crystal & case & method & remark & log₁₀ of the first-order rate constant for reaction from the adsorbed state, in s⁻¹, at 400 °C \\
\hline
α-cristobalite SiO2(101) with 4.9 single silanols per nm² & reaction O-WCl4* + H2S → O-WCl3(SH)* + HCl (co-reactant's ligand exchange; following O-H* + WCl5 → O-WCl4* + HCl; the grafted W is bonded to one O and one OH of the surface), 1.63 nm² cell & transition-state theory on HSE06-D3(BJ)//r2SCAN+rVV10 & r2SCAN+rVV10 missed its lab check on barriers; the products lie above the transition state; the saddle may be that of another motion & 7.6 \\